DFT results

compound & space group & method & remark & energy of mixing from HfPt2 and TaPt2 in the I4/mmm structure [meV/atom] \\
\hline
HfTaPt4 & Cmmm & r2SCAN meta-GGA & doubtful: the cell and its end members may not have kept one structure & -16.49 \\